Computed values

* a-In–Ga–Zn–O with cation ratio In:Ga:Zn = 4:1:1, O atom (bonded to 1 In and 3 Zn at 1.93 to 2.16 Å), undefected host, quenched structure no. 1: HSE06 on r²SCAN geometries (remark: such values missed their lab check; a learned potential made the glass) quadrupole coupling C_Q of ¹⁷O 2.94 MHz
* OH-terminated α-cristobalite SiO₂(101) bearing 4.9 single Si–OH groups per square nanometer, C atom (in C4H12NOSi; bonded to 3 H and O) of the adsorbed product of the step O-SiMe2(NMe2)* + N2O → O-SiMe(NMe2)(OMe)* + N2 (earlier: SiMe2(NMe2)2 binds at O-H and loses NMe2 as HNMe2), surface concentration Γ = 0.61 nm⁻²: HSE06 ΔSCF on r²SCAN+rVV10 geometries (remark: not checked against measurements; the product may have lower forms) core-level C 1s binding-energy shift (relative to C bonded to 3 H and Si in gaseous SiMe2(NMe2)2) 2.80 eV
* isolated slab with 5 metal-atom layers built from bulk ferroelectric Pca21 ZrO₂ in the (111) orientation, polar c axis, 1×2 supercell, 3 F⁻ adsorbed on the positive surface and as many O replaced by F on the negative surface per 92 Å² cell: r²SCAN+rVV10 (remark: not checked against measurements; includes the effect of the field from its faces' net charge) excess energy per surface area (mean of both faces, relative to the crystal and free HF and H2O at 0 K) 0.777 J/m², energy relative to the bulk monoclinic (P21/c) phase and free HF and H2O at 0 K 256.6 meV per cation, energy change from the bare film (per pair of charges put on the faces, taking up HF and giving off H2O, negative if favorable) -3.092 eV
* C54 titanium disilicide, Ru at the Ti position (Ru_Ti): r²SCAN (remark: not checked against measurements) lowest principal value of the elastic dipole (positive if it expands the crystal) -6.7 eV, middle principal value of the elastic dipole (positive if it expands the crystal) -5.5 eV, highest principal value of the elastic dipole (positive if it expands the crystal) -4.3 eV
* clean W(100) surface, one impact of a neutral 15 eV He atom, incident along the normal, on a line that passes 1.87 Å from W at the top and 0.60 Å from W 1.5 Å below the top, slab at 0 K, at the moment of the greatest force on the projectile: r²SCAN molecular dynamics (remark: one trajectory, not a mean) force on the projectile 35.9 eV/Å, distance from the projectile to the nearest W atom 1.21 Å, depth of the projectile (below the host's highest atom, negative above it) 0.57 Å, kinetic energy of the projectile 3.47 eV
* elemental silicon-I, pair made of substitutional Ge and substitutional N (Ge_Si–N_Si), charge 0, spin 1/2, about C3v symmetry, nucleus: Si with 4 Si at 2.35 to 2.36 Å, 5.86 Å from the atom with the most spin, mean of 3 alike: HSE (remark: sensitive to the k-mesh) net spin on the atom (in its Voronoi cell) 0.019 electrons, net s spin on the atom (in its PAW sphere) 0.002 electrons, net p spin on the atom (in its PAW sphere) 0.006 electrons
* amorphous InGaZnO4 of low density (5.24 g/cm³), Ga atom (neighbours O at 1.84, 1.84, 1.90 and 1.92 Å; nearest metal Zn at 3.02 Å; 4.48 Å from the defect) at an O vacancy (charge +1; the missing O was bonded to 1 In and 3 Zn; nearest metals In at 1.9 Å, Zn at 2.3 Å, Zn at 2.3 Å, Zn at 2.5 Å and Ga at 3.8 Å): LAK on r²SCAN geometries (remark: not checked against measurements; a learned potential made the glass; the isotropic part lacks core polarization; this form is never the stable one in HSE06) isotropic ⁶⁹Ga hyperfine coupling 112 MHz, principal ⁶⁹Ga hyperfine value (smallest in size) 108 MHz, principal ⁶⁹Ga hyperfine value (middle in size) 108 MHz, principal ⁶⁹Ga hyperfine value (largest in size) 119 MHz
* amorphous In2O3, 12 O atoms (those within 4 Å of the defect) at an O vacancy (charge +2; the missing O was bonded to 4 In; nearest metals In at 2.1 Å, In at 2.2 Å, In at 2.3 Å, In at 2.7 Å and In at 3.5 Å): r²SCAN (remark: not checked against measurements; a learned potential made the glass; the structure isn't a minimum in HSE06; includes a lasting rearrangement of the glass; without the cell's charged background, about 0.2 eV higher per unit of positive charge) mean initial-state O 1s binding-energy shift (relative to the same atoms without the defect) 0.24 eV
* amorphous oxide of In and Ga in the atomic ratio 3:1, O atom (bonded to 2 In and 2 Ga; 3.86 Å from the defect) at an O vacancy holding two H (charge 0; as two H on metals; the missing O was bonded to 3 In; nearest metals In at 1.9 Å, In at 2.1 Å, In at 2.1 Å, In at 3.7 Å and In at 3.7 Å): HSE06 on r²SCAN geometries (remark: such values missed their lab check; a learned potential made the glass; the sign means little, as η is near 1) quadrupole coupling C_Q of ¹⁷O -2.98 MHz
* Ni2Al3 (space group P-3m1), H trapped at a vacancy of Al, the lowest of the inequivalent Al sites: r²SCAN (remark: not checked against measurements; includes the vacancy's move to another kind of site) log10 of the vacancies per host atom needed to trap half of the H (100 °C) -12.4, log10 of the vacancies per host atom needed to trap half of the H (400 °C) -7.5, log10 of the vacancies per host atom needed to trap half of the H (800 °C) -5.2
* Zr₂Al₂O₇ with an amorphous structure, reaction Al-O + HF → Al-F + H-O of one molecule with one Al-O bond, for one 1.84 Å Al–O bond chosen for a low-energy transition state, attacked Al bonded to 5 O, leaving O bonded to 2 Al and 1 Zr at 99° and 106° to that bond: r²SCAN+rVV10 (remark: this method missed its lab check on reaction energies; a learned potential made the glass; other bonds change too; the search is unsure in glasses with a metal; the molecule falls apart with no barrier; the attacked bond doesn't fully break) free energy of reaction (each gas at 1 bar, 25 °C) -0.76 eV, free energy of reaction (each gas at 1 bar, 400 °C) -0.16 eV, free energy of reaction (each gas at 1 bar, 900 °C) 0.61 eV
* Mo (space group Im-3m), B migration by the interstitial mechanism: r²SCAN (remark: this method missed its lab check on diffusivities) migration barrier for diffusion in three dimensions (without zero-point energy) 1.28 eV, migration barrier for diffusion in three dimensions (with zero-point energy) 1.24 eV
* reaction CH₂C(O)CHC(CH₂)O(a) → CH₂CCHC(CH₂)O(a) + O(a) on PtSi(011), Si termination, b < a < c axis convention: harmonic transition-state theory on RPBE//rev-vdW-DF2 (remark: the surface itself rearranges; the barrier may be too low, as DFT didn't follow the whole path) log10 of the backward rate constant in s⁻¹ (300 °C, per site at unit coverages) 4.4
* monoclinic HfO2 (space group P21/c), Mg on Hf's site, charge 0, atom: O with 1 O at 1.50 Å, 1 Mg at 2.06 Å and 1 Hf at 2.19 Å, 2.1 Å from the defect: PBEsol ΔSCF on r²SCAN geometries (remark: such values missed their lab check; less sure, as charge may have moved towards the hole) core-level O 1s binding-energy shift (relative to the same site in the perfect crystal) 1.95 eV, core-level O 1s binding-energy shift (relative to the mean over O's sites in the perfect crystal) 1.71 eV
* an isolated pair of neutral Rb and Ba atoms, lowest electronic state found, head-on collision, by centre-of-mass energy: scalar-relativistic MP2 (remark: not checked against measurements) distance of closest approach (at 1 eV) 3.300 Å, distance of closest approach (at 3 eV) 2.574 Å, distance of closest approach (at 10 eV) 2.056 Å, distance of closest approach (at 30 eV) 1.674 Å, distance of closest approach (at 100 eV) 1.294 Å, distance of closest approach (at 300 eV) 0.976 Å
* bare Ru(0001) surface, ordered monolayer of the alcohol C4H10O (R-OH → RO* + ½ H2, R = butyl), molecules packed at 5.29 per nm², 1 to a cell: BEEF-vdW on rev-vdW-DF2 geometries (remark: not checked against measurements) reaction energy per molecule (from the uncoated surface and the gas, negative if favourable) -0.61 eV, work function of the uncoated surface 5.23 eV